Relaxed structures from a DFT study of these cases:
- N on O's site with added H near the interface of amorphous SiO2 on β-Ga2O3(-201)
- N on O's site near the interface of amorphous SiO2 on β-Ga2O3(-201)

They can include metastable forms and reference structures, such as a clean host or a free molecule. Learned potentials proposed many of the starting structures, and made any amorphous part.

A periodic cell (Ga60HNO155Si33), relaxed in r2SCAN:
250
Lattice="10.5862 0 0 0.3246 10.5813 0 0 0 27.0751" pbc="T T T"
Ga 4.095 6.843 0.306
Ga 7.992 0.597 0.375
Ga 10.261 2.892 0.64
Ga 1.759 4.764 0.687
O 9.781 1.109 0.841
O 3.512 5.168 0.84
O 5.821 7.178 0.902
O 8.047 9.397 0.894
O 1.422 3.031 1.123
O 8.972 6.546 1.054
O 2.066 0.331 1.226
Ga 6.374 8.843 1.325
O 10.762 8.89 1.265
O 6.939 1.641 1.415
O 3.03 8.002 1.388
O 4.111 2.38 1.476
O 6.292 4.478 1.456
O 5.129 10.113 1.52
O 9.065 3.866 1.566
O 0.835 5.976 1.691
Ga 4.556 4.089 2.214
Ga 0.15 0.078 2.28
Ga 5.311 1.214 2.34
Ga 7.44 3.241 2.305
Ga 6.582 6.106 2.327
Ga 9.035 8.453 2.265
Ga 2.471 2.093 2.409
Ga 1.476 7.544 2.435
Ga 3.523 9.608 2.421
Ga 9.693 5.457 2.537
O 7.204 7.995 2.975
O 0.789 1.518 3.32
O 1.706 9.309 3.335
O 9.522 10.05 3.262
O 2.98 3.677 3.401
O 7.954 5.31 3.447
O 5.076 5.676 3.384
O 10.047 7.283 3.417
O 3.484 0.741 3.461
O 5.781 2.872 3.456
O 6.358 0.092 3.629
O 8.535 2.28 3.647
O 10.718 4.373 3.732
O 4.539 8.532 3.674
O 2.312 6.537 3.804
Ga 8.023 0.609 4.148
Ga 10.23 2.677 4.208
Ga 1.844 4.812 4.238
Ga 4.045 6.866 4.265
Ga 6.197 9.035 4.261
Ga 1.55 9.409 5.228
Ga 3.404 0.931 5.307
Ga 5.588 3.076 5.266
Ga 7.772 5.216 5.293
Ga 9.942 7.302 5.283
O 3.223 9.826 5.846
O 5.09 1.398 5.865
O 7.281 3.543 5.859
O 9.465 5.634 5.888
O 1.016 7.776 5.889
O 0.058 0.024 6.018
O 7.882 0.713 6.03
O 6.58 6.413 6.012
O 8.736 8.499 5.992
O 2.244 2.134 6.076
O 10.087 2.799 6.077
O 4.431 4.252 6.074
O 1.677 4.906 6.099
O 3.849 7.021 6.106
O 6.023 9.156 6.082
Ga 9.381 10.047 6.969
Ga 6.088 0.361 7.118
Ga 0.694 1.555 7.106
Ga 8.292 2.457 7.077
Ga 2.891 3.657 7.12
Ga 10.505 4.529 7.109
Ga 5.053 5.779 7.103
Ga 2.094 6.645 7.079
Ga 7.201 7.909 7.103
Ga 4.241 8.789 7.117
O 9.488 1.206 8.089
O 3.276 5.402 8.123
O 0.546 6.073 8.12
O 5.447 7.536 8.09
O 2.683 8.181 8.106
O 7.621 9.671 8.069
O 4.864 10.34 8.118
O 6.76 1.875 8.159
O 1.102 3.304 8.155
O 8.948 3.941 8.172
O 1.719 0.462 8.307
O 6.104 4.713 8.31
O 8.266 6.8 8.277
O 10.363 8.99 8.341
O 3.92 2.596 8.36
Ga 7.772 5.142 8.927
Ga 9.95 7.23 8.853
Ga 1.553 9.376 8.877
Ga 3.388 0.934 8.979
Ga 5.585 3.069 8.978
H 9.676 9.712 9.422
Ga 9.275 1.481 9.936
Ga 7.358 9.789 9.929
Ga 0.961 3.406 10.045
Ga 3.121 5.517 9.986
Ga 5.256 7.642 9.962
O 9.222 10.168 10.224
O 6.993 8.055 10.361
O 0.429 1.731 10.525
O 4.814 5.95 10.481
O 2.634 3.868 10.609
O 9.829 7.307 10.697
O 4.178 8.909 10.667
O 1.302 9.396 10.698
O 5.965 0.335 10.809
O 3.157 1.133 10.786
O 5.522 3.254 10.826
O 7.653 5.223 10.788
O 2.013 6.76 10.772
O 10.362 4.57 10.912
N 8.261 2.268 11.288
Ga 7.967 7.037 11.622
Ga 0.481 6.152 11.711
Ga 2.704 8.359 11.739
Ga 10.268 9.133 11.719
Ga 5.743 4.914 11.848
Ga 1.478 0.716 11.899
Ga 6.456 1.842 11.93
Ga 8.757 4.062 11.944
Ga 3.578 2.804 11.998
Ga 4.662 10.455 11.971
O 8.589 8.722 12.378
O 10.364 0.171 12.63
O 6.352 6.504 12.619
O 2.926 10.003 12.679
O 4.797 1.585 12.768
Ga 9.083 1.432 12.89
O 1.941 2.312 12.912
O 4.187 4.423 12.864
O 0.684 7.854 12.863
O 1.412 5.154 13.034
O 8.977 5.983 12.951
O 3.636 7.286 13.01
O 6.94 3.762 13.196
O 5.692 9.375 13.182
O 9.694 3.113 13.398
O 7.48 0.731 13.46
Ga 3.086 5.686 13.611
Ga 7.473 9.527 13.579
Ga 5.373 7.646 13.714
Ga 0.846 3.525 13.758
Si 8.429 6.583 14.435
Si 0.57 7.887 14.503
O 7.406 7.862 14.521
Si 6.988 3.899 14.844
O 0.886 9.392 14.956
O 1.677 6.858 15.078
O 9.786 7.238 15.078
O 7.806 5.28 15.194
O 4.828 7.254 15.4
O 7.664 2.582 15.528
O 5.507 3.995 15.538
O 0.77 4.179 15.477
O 9.26 0.385 15.641
O 3.156 5.166 15.681
Si 1.518 5.493 15.977
Si 0.489 10.451 16.108
O 1.145 1.158 16.303
Si 8.097 1.28 16.373
O 3.241 2.792 16.448
Si 4.184 4.098 16.433
Si 4.848 8.051 16.76
O 3.901 9.395 16.842
O 6.841 0.373 16.876
O 6.375 8.498 17.146
Si 2.108 2.02 17.31
O 0.951 5.952 17.393
O 0.531 9.553 17.443
O 8.885 1.73 17.707
O 4.474 4.579 17.961
O 4.235 7.155 17.986
Si 6.748 9.818 17.992
O 2.992 1.064 18.243
O 8.071 4.161 18.175
O 1.279 2.971 18.337
Si 3.806 10.125 18.3
O 9.13 6.444 18.7
Si 4.857 5.927 18.815
O 6.458 6.154 18.814
Si 10.75 6.287 18.77
O 5.363 10.156 18.827
Si 8.42 2.741 18.855
Si 1.005 9.215 18.951
O 8 9.557 19.001
Si 7.884 5.484 19.094
O 2.596 9.433 19.159
O 0.741 7.672 19.321
O 7.047 2.215 19.552
Si 0.593 3.459 19.733
O 0.515 5.073 19.759
O 10.562 10.118 19.839
O 9.684 2.847 19.855
O 4.285 5.924 20.33
Si 9.007 9.822 20.253
O 7.884 4.994 20.637
Si 6.935 1.57 21.046
O 8.11 0.479 21.098
O 1.373 3.064 21.07
O 5.491 0.885 21.289
O 9.091 8.578 21.295
O 3.307 10.301 21.723
Si 4.376 5.607 21.933
Si 7.286 4.369 22.012
O 7.314 2.75 22.079
Si 4.13 0.835 22.162
O 3.538 2.318 22.157
O 5.721 4.74 22.16
Si 2.326 3.351 22.337
O 3.014 4.813 22.337
O 0.874 8.807 22.532
Si 9.811 8.678 22.752
Si 2.154 9.795 22.814
O 4.501 6.893 22.917
O 8.254 4.937 23.165
O 1.177 0.602 23.295
O 9.271 10.03 23.487
O 9.302 7.37 23.566
O 4.533 0.538 23.7
O 1.473 3.108 23.724
O 3.051 9.205 24.019
Si 8.257 6.239 24.123
O 6.719 6.652 24.256
Si 0.922 1.734 24.395
Si 5.208 7.196 24.378
O 5.519 8.778 24.642
Si 4.393 9.907 24.643
O 9.929 1.616 24.753
Si 8.995 0.256 24.886
O 8.713 5.813 25.599
O 4.267 6.692 25.578
O 7.676 0.733 25.657
O 1.672 1.431 25.815
O 9.921 9.7 25.899
O 4.078 10.471 26.129
O 0.235 7.23 26.305
O 1.799 9.377 26.329
Si 2.255 0.17 26.669
O 10.708 4.634 26.705
Si 0.367 8.782 26.687
Si 9.785 6.043 26.76

A periodic cell (Ga60HNO155Si33, charge +1, net moment 1 μB), relaxed in r2SCAN:
250
Lattice="10.5862 0 0 0.3246 10.5813 0 0 0 27.0751" pbc="T T T"
Ga 4.111 6.838 0.306
Ga 8.013 0.593 0.374
Ga 10.284 2.889 0.636
Ga 1.777 4.763 0.684
O 9.801 1.107 0.839
O 3.53 5.165 0.851
O 5.837 7.172 0.902
O 8.068 9.393 0.891
O 8.988 6.539 1.05
O 1.442 3.034 1.134
O 2.083 0.331 1.224
Ga 6.394 8.838 1.308
O 10.784 8.882 1.26
O 6.965 1.638 1.419
O 3.051 8 1.388
O 4.132 2.38 1.48
O 6.314 4.478 1.46
O 5.152 10.111 1.517
O 9.094 3.858 1.577
O 0.853 5.973 1.691
Ga 4.576 4.09 2.21
Ga 0.176 0.077 2.272
Ga 5.335 1.21 2.334
Ga 7.465 3.24 2.303
Ga 6.602 6.106 2.33
Ga 9.057 8.449 2.258
Ga 2.494 2.095 2.413
Ga 1.492 7.546 2.427
Ga 3.542 9.608 2.412
Ga 9.715 5.457 2.533
O 7.222 7.993 2.971
O 0.812 1.516 3.323
O 1.73 9.311 3.331
O 9.55 10.045 3.254
O 5.805 2.872 3.45
O 3.008 3.672 3.422
O 7.976 5.309 3.45
O 5.1 5.673 3.398
O 10.065 7.282 3.414
O 3.509 0.742 3.464
O 6.378 0.1 3.644
O 8.55 2.28 3.666
O 0.147 4.381 3.746
O 4.553 8.541 3.68
O 2.33 6.536 3.796
Ga 8.058 0.595 4.148
Ga 10.252 2.678 4.197
Ga 1.862 4.816 4.234
Ga 6.219 9.034 4.247
Ga 4.058 6.874 4.253
Ga 5.617 3.082 5.244
Ga 1.57 9.415 5.221
Ga 3.432 0.939 5.304
Ga 7.795 5.223 5.29
Ga 9.962 7.314 5.278
O 5.112 1.419 5.891
O 7.3 3.553 5.879
O 9.48 5.65 5.907
O 1.048 7.77 5.868
O 3.239 9.843 5.862
O 0.091 0.032 6.019
O 7.928 0.699 6.031
O 6.602 6.434 5.997
O 8.756 8.507 5.991
O 2.276 2.14 6.093
O 10.125 2.808 6.08
O 4.474 4.237 6.117
O 1.698 4.913 6.107
O 3.858 7.03 6.105
O 6.038 9.165 6.077
Ga 8.37 2.44 7.033
Ga 9.429 10.034 7.028
Ga 6.135 0.323 7.072
Ga 0.729 1.545 7.098
Ga 2.895 3.673 7.114
Ga 10.528 4.545 7.116
Ga 5.068 5.823 7.069
Ga 2.099 6.668 7.09
Ga 7.23 7.921 7.087
Ga 4.249 8.809 7.125
O 9.539 1.204 8.089
O 6.844 1.837 8.126
O 3.288 5.408 8.138
O 0.561 6.075 8.145
O 5.461 7.553 8.091
O 2.706 8.196 8.129
O 7.641 9.666 8.069
O 4.897 10.357 8.13
O 1.129 3.313 8.182
O 8.971 3.943 8.174
O 6.139 4.779 8.276
O 8.268 6.831 8.3
O 10.434 8.957 8.264
O 1.739 0.492 8.351
O 3.928 2.618 8.391
Ga 5.662 3.079 8.673
Ga 9.964 7.282 8.823
Ga 7.814 5.162 8.905
Ga 1.535 9.396 8.865
Ga 3.417 0.933 8.999
Ga 9.311 1.361 9.937
Ga 5.256 7.67 9.947
Ga 7.424 9.808 9.924
Ga 3.11 5.529 9.985
Ga 0.985 3.396 10.056
O 6.975 8.092 10.417
O 9.137 10.246 10.411
H 4.531 3.312 10.498
O 4.803 5.977 10.507
O 0.401 1.757 10.609
O 5.507 3.314 10.619
O 2.684 3.846 10.669
O 9.812 7.299 10.684
O 4.158 8.912 10.678
O 1.304 9.439 10.709
O 5.953 0.322 10.829
O 3.145 1.152 10.823
O 7.618 5.216 10.78
O 2.005 6.763 10.774
O 10.38 4.548 10.961
N 8.132 2.418 11.068
Ga 7.979 7.026 11.59
Ga 10.189 9.176 11.593
Ga 0.471 6.174 11.702
Ga 2.673 8.364 11.751
Ga 1.446 0.661 11.872
Ga 8.754 4.074 11.942
Ga 5.739 4.971 11.854
Ga 4.644 10.444 11.924
Ga 6.509 1.738 11.984
Ga 3.446 2.77 12.259
O 8.645 8.618 12.48
O 10.37 0.13 12.679
O 6.368 6.51 12.662
O 2.93 10.008 12.698
O 4.817 1.619 12.763
O 0.691 7.862 12.83
O 4.185 4.418 12.875
O 8.964 5.918 12.942
O 1.852 2.26 13.04
O 1.41 5.142 13.027
O 3.632 7.278 13.006
O 6.893 3.741 13.155
O 5.66 9.391 13.197
O 7.508 0.699 13.369
O 9.634 3 13.366
Ga 9.246 1.215 13.543
Ga 7.44 9.466 13.524
Ga 3.068 5.7 13.635
Ga 5.347 7.653 13.734
Ga 0.764 3.564 13.758
Si 8.389 6.575 14.404
Si 0.532 7.891 14.457
O 7.361 7.853 14.551
Si 6.927 3.911 14.807
O 9.752 7.233 15.032
O 0.829 9.396 14.957
O 1.64 6.877 15.064
O 7.771 5.263 15.163
O 4.786 7.238 15.411
O 9.307 0.567 15.498
O 7.599 2.566 15.473
O 5.46 4.011 15.512
O 0.669 4.218 15.464
O 3.093 5.163 15.651
Si 1.455 5.516 15.963
Si 0.514 10.475 16.101
O 1.168 1.163 16.302
Si 8.063 1.323 16.381
O 3.218 2.808 16.418
Si 4.144 4.126 16.422
O 6.89 0.321 16.846
Si 4.823 8.05 16.765
O 3.888 9.405 16.825
O 6.358 8.485 17.135
Si 2.12 2.039 17.321
O 0.918 5.969 17.384
O 0.405 9.624 17.444
O 8.901 1.753 17.671
O 4.427 4.605 17.943
O 4.209 7.177 18.004
Si 6.747 9.789 17.993
O 3.03 1.095 18.233
O 8.06 4.152 18.165
O 1.28 2.987 18.331
Si 3.798 10.14 18.283
O 9.096 6.445 18.687
Si 4.826 5.938 18.824
O 6.43 6.137 18.796
Si 10.716 6.303 18.763
O 5.359 10.154 18.804
Si 8.427 2.742 18.856
Si 0.948 9.252 18.942
O 7.99 9.539 19.005
Si 7.858 5.476 19.087
O 2.541 9.48 19.099
O 0.697 7.704 19.28
O 7.063 2.174 19.523
Si 0.596 3.478 19.737
O 0.497 5.091 19.748
O 9.694 2.842 19.842
O 10.526 10.143 19.853
O 4.263 5.925 20.336
Si 8.979 9.808 20.278
O 7.866 4.979 20.623
Si 6.906 1.562 21.033
O 8.057 0.449 21.12
O 1.38 3.085 21.064
O 5.447 0.907 21.238
O 9.092 8.556 21.298
O 3.287 10.301 21.706
Si 4.364 5.611 21.946
Si 7.271 4.365 22.009
O 7.295 2.747 22.051
Si 4.111 0.832 22.151
O 3.517 2.315 22.181
O 5.708 4.738 22.151
Si 2.315 3.357 22.354
O 3.005 4.818 22.352
O 0.875 8.799 22.528
Si 9.814 8.659 22.759
Si 2.151 9.791 22.815
O 4.505 6.897 22.922
O 8.248 4.927 23.154
O 1.178 0.597 23.301
O 9.268 10.011 23.486
O 9.311 7.347 23.565
O 4.559 0.511 23.668
O 1.446 3.11 23.724
O 3.062 9.202 24.009
Si 8.261 6.223 24.125
O 6.724 6.645 24.256
Si 0.907 1.731 24.397
Si 5.214 7.189 24.387
Si 4.402 9.904 24.636
O 9.913 1.608 24.741
O 5.522 8.769 24.665
Si 8.993 0.241 24.884
O 8.724 5.792 25.596
O 4.272 6.673 25.58
O 7.674 0.711 25.659
O 1.653 1.435 25.822
O 9.94 9.695 25.894
O 4.081 10.498 26.11
O 0.245 7.222 26.297
O 1.817 9.373 26.327
Si 2.26 0.175 26.663
O 10.725 4.627 26.704
Si 0.384 8.774 26.681
Si 9.798 6.034 26.754

A periodic cell (Ga60HNO155Si33, charge +1, net moment 1 μB), relaxed in r2SCAN:
250
Lattice="10.5862 0 0 0.3246 10.5813 0 0 0 27.0751" pbc="T T T"
Ga 4.107 6.837 0.324
Ga 8.007 0.604 0.363
Ga 10.284 2.899 0.628
Ga 1.778 4.77 0.686
O 9.794 1.119 0.831
O 3.526 5.17 0.874
O 5.837 7.184 0.895
O 8.066 9.405 0.882
O 8.986 6.552 1.041
O 1.436 3.045 1.141
O 2.071 0.348 1.219
Ga 6.391 8.851 1.295
O 10.778 8.898 1.252
O 6.957 1.653 1.4
O 6.312 4.488 1.449
O 3.041 8.013 1.376
O 4.128 2.39 1.469
O 5.147 10.122 1.494
O 9.088 3.872 1.559
O 0.847 5.99 1.675
Ga 4.579 4.095 2.213
Ga 0.167 0.092 2.269
Ga 5.332 1.221 2.317
Ga 7.461 3.249 2.287
Ga 6.604 6.117 2.316
Ga 9.05 8.468 2.254
Ga 2.491 2.105 2.408
Ga 1.482 7.561 2.419
Ga 3.538 9.621 2.395
Ga 9.71 5.469 2.521
O 7.22 8.008 2.962
O 0.807 1.525 3.323
O 1.722 9.326 3.318
O 9.541 10.062 3.254
O 3.509 0.748 3.445
O 5.803 2.884 3.442
O 3.007 3.676 3.417
O 7.976 5.325 3.436
O 5.103 5.687 3.385
O 10.064 7.298 3.4
O 6.377 0.116 3.623
O 8.544 2.293 3.65
O 0.142 4.392 3.728
O 4.55 8.555 3.66
O 2.328 6.548 3.78
Ga 8.047 0.616 4.151
Ga 10.244 2.691 4.187
Ga 1.859 4.826 4.212
Ga 4.058 6.886 4.234
Ga 6.213 9.054 4.231
Ga 5.617 3.092 5.243
Ga 1.561 9.435 5.203
Ga 3.434 0.948 5.282
Ga 7.795 5.23 5.272
Ga 9.956 7.331 5.261
O 3.229 9.857 5.841
O 5.109 1.426 5.87
O 7.298 3.568 5.869
O 9.476 5.668 5.889
O 1.042 7.79 5.851
O 0.077 0.046 6.006
O 7.908 0.729 6.039
O 6.604 6.43 5.997
O 8.754 8.528 5.971
O 2.274 2.146 6.064
O 10.109 2.82 6.064
O 4.461 4.266 6.062
O 1.69 4.925 6.08
O 3.865 7.049 6.082
O 6.038 9.183 6.058
Ga 2.098 6.684 7.05
Ga 9.419 10.051 7.015
Ga 6.121 0.373 7.093
Ga 0.72 1.563 7.067
Ga 8.328 2.465 7.059
Ga 2.912 3.677 7.072
Ga 10.528 4.555 7.08
Ga 5.069 5.813 7.056
Ga 7.225 7.939 7.056
Ga 4.251 8.816 7.085
O 9.523 1.221 8.08
O 1.125 3.314 8.128
O 3.288 5.426 8.074
O 0.567 6.084 8.122
O 5.47 7.575 8.06
O 2.708 8.209 8.107
O 7.645 9.684 8.05
O 4.886 10.36 8.103
O 6.792 1.891 8.166
O 8.974 3.965 8.157
O 1.724 0.507 8.334
O 6.103 4.763 8.303
O 8.264 6.852 8.279
O 10.426 8.973 8.261
O 3.924 2.632 8.363
Ga 9.966 7.287 8.804
Ga 3.413 0.951 8.948
Ga 5.605 3.1 8.908
Ga 7.793 5.176 8.857
Ga 1.536 9.405 8.851
Ga 9.341 1.367 9.922
Ga 3.098 5.566 9.901
Ga 5.263 7.734 9.9
Ga 7.467 9.783 9.896
Ga 1.005 3.398 9.983
O 4.781 6.038 10.413
O 6.987 8.09 10.415
O 9.149 10.268 10.429
O 0.421 1.779 10.591
O 2.657 3.914 10.584
O 7.672 5.229 10.747
O 2.036 6.819 10.719
O 9.829 7.308 10.672
O 4.173 8.954 10.664
O 1.319 9.468 10.702
O 5.956 0.292 10.752
O 3.196 1.174 10.782
O 5.603 3.287 10.792
O 10.438 4.595 10.872
N 8.192 2.444 11.089
Ga 0.533 6.212 11.64
Ga 7.992 7.014 11.583
Ga 10.219 9.2 11.602
Ga 5.668 5.004 11.683
Ga 2.696 8.399 11.729
Ga 6.512 1.73 11.783
Ga 8.894 4.109 11.817
Ga 1.484 0.717 11.887
Ga 3.579 2.812 11.937
Ga 4.671 10.455 11.93
O 8.675 8.607 12.476
O 6.367 6.441 12.615
O 10.4 0.165 12.692
O 4.887 1.652 12.738
O 2.957 10.038 12.686
O 4.201 4.434 12.827
O 0.722 7.867 12.81
O 1.968 2.321 12.902
O 8.939 5.863 12.944
O 1.416 5.166 12.974
O 3.648 7.29 12.975
O 5.691 9.366 13.166
O 7.512 0.707 13.35
O 9.662 3.032 13.321
Ga 9.233 1.248 13.514
H 5.814 3.067 13.537
Ga 7.467 9.471 13.507
O 6.648 3.602 13.56
Ga 3.08 5.699 13.579
Ga 0.844 3.542 13.676
Ga 5.379 7.617 13.698
Si 8.417 6.546 14.405
Si 0.571 7.86 14.437
O 7.367 7.806 14.504
O 1.671 6.824 15.029
O 9.779 7.22 15.003
O 0.871 9.358 14.951
Si 6.966 3.912 15.163
O 7.845 5.26 15.253
O 0.73 4.167 15.396
O 4.802 7.217 15.378
O 9.332 0.526 15.526
O 7.69 2.559 15.694
O 3.12 5.14 15.744
O 5.534 4.038 15.893
Si 1.476 5.468 15.946
Si 0.543 10.428 16.097
O 1.199 1.111 16.301
Si 8.135 1.235 16.485
O 3.233 2.761 16.481
Si 4.094 4.11 16.598
Si 4.838 8.002 16.748
O 3.904 9.359 16.827
O 6.925 0.255 16.889
O 6.375 8.424 17.133
O 0.853 5.924 17.334
Si 2.124 1.973 17.351
O 0.429 9.574 17.439
O 8.969 1.612 17.796
O 4.227 7.13 17.988
Si 6.756 9.715 18.015
O 4.247 4.562 18.144
O 8.144 4.074 18.177
O 3.021 1.022 18.269
O 1.261 2.918 18.342
Si 3.803 10.069 18.298
Si 10.69 6.254 18.735
O 9.069 6.404 18.685
O 6.408 5.999 18.761
O 5.364 10.078 18.819
Si 8.48 2.675 18.914
Si 4.795 5.921 18.885
Si 0.953 9.195 18.941
O 7.991 9.459 19.031
Si 7.858 5.402 19.083
O 2.55 9.396 19.108
O 0.683 7.646 19.26
O 7.076 2.168 19.546
O 0.495 5.049 19.719
Si 0.619 3.44 19.754
O 9.724 2.798 19.925
O 10.531 10.089 19.853
Si 8.985 9.764 20.29
O 4.287 6.03 20.407
O 7.862 4.93 20.625
Si 6.906 1.54 21.047
O 8.052 0.418 21.113
O 1.457 3.079 21.056
O 5.433 0.907 21.22
O 9.101 8.524 21.319
O 3.28 10.313 21.716
Si 7.268 4.341 22.024
Si 4.379 5.635 21.995
O 7.285 2.721 22.077
Si 4.123 0.82 22.167
O 5.711 4.737 22.168
O 3.542 2.306 22.275
Si 2.341 3.358 22.379
O 3.024 4.822 22.376
O 0.881 8.798 22.549
Si 9.822 8.645 22.778
Si 2.156 9.791 22.833
O 4.519 6.909 22.977
O 8.245 4.921 23.158
O 1.187 0.595 23.331
O 9.258 10 23.484
O 9.326 7.334 23.586
O 4.63 0.442 23.651
O 1.423 3.123 23.719
O 3.081 9.197 24.013
Si 8.268 6.212 24.137
O 6.739 6.654 24.279
Si 0.882 1.747 24.398
Si 5.224 7.176 24.445
O 9.884 1.619 24.71
Si 4.411 9.899 24.659
O 5.507 8.748 24.788
Si 8.977 0.246 24.873
O 7.658 0.712 25.649
O 8.732 5.771 25.602
O 4.272 6.615 25.606
O 1.602 1.47 25.839
O 9.937 9.713 25.889
O 4.057 10.566 26.092
O 0.241 7.239 26.287
O 1.812 9.396 26.317
Si 2.237 0.208 26.658
O 0.152 4.636 26.697
Si 0.381 8.79 26.674
Si 9.807 6.042 26.755
